First-principles data

| Formula | Symmetry | Method | Formation energy [eV per atom] |
|---|---|---|---|
| HfZr5Cu10 | I4/mmm, tetragonal | r2SCAN | -0.12 |